According to RPA@r2SCAN, ZrSi2-type hafnium digermanide has an E_f of -0.45 eV per atom.
At the r2SCAN level, GaGeLiO₄ (space group No. 82) shows an E_f of -2.04 eV per atom.
According to N12, Cd₂CoHgTe₄ (space group No. 25) (remark: doubtful: it includes the strain energy of another functional's geometry) has an E_f of -0.12 eV per atom.
According to r2SCAN, LuFeSi (space group I4/mmm) (remark: doubtful: it relaxed to a cell whose proportions differ from the given one's by over 8%) has an E_f of -0.54 eV per atom.